Simulation summary

According to DFT (PBEsol), orthorhombic In5PAs2Sb2 in Imm2 has a lowest optical-branch frequency at the BZ center (negative for an imaginary mode) of 37.25 cm^-1, a mean phonon thermal conductivity κph at a temperature of 300 K of 9.660 W/m-K and an orientation-averaged phonon thermal conductivity at 300 K for isotopically pure material of 9.679 W/m-K.
At the PET-OMAD-S (machine-learned potential) level, cubic PdAuIn2 in Fm-3m shows a polycrystalline longitudinal sound velocity of 3.053 km s⁻¹, a vt (polycrystal) of 0.670 km s⁻¹ and a Debye temperature ΘD from the average sound velocity of 86.56 K.